Compound & System & Theory & Remark & BE(Hf 4f7/2) relative to E_vac of the surface prior to adsorption (single-line experimental calibration) [eV] \\
\hline
aminated m-HfO2(001) with 3.8 bridging NH2/nm² and 3.8 bridging OH/nm² & surface Hf atom (bonded to 5 O and N, and to O of the adsorbate; 1.3 Å below the adsorbate-free surface's top heavy atom) beside intact adsorbed H2O2, at a coverage of 0.95/nm² & HSE06 ΔSCF on r2SCAN+rVV10 geometries & its lab check passed, but had no case like this; the surface is metastable, as it has a lower form; its calibration, in a metal, may not carry over; less sure for a transition metal in a compound & 20.61 \\